| Crystal | System | Theory | Remark | Hirshfeld-partitioned spin magnetization on V [μ_B] | Total magnetisation [μ_B] |
|---|---|---|---|---|---|
| single V atom on freestanding 1T-ZrS2 monolayer with two S vacancies at nearest sites on opposite faces | at the saddle point for penetration through the sheet | r²SCAN+rVV10 | the spin state depends on the k-mesh | 2.92 | 1 |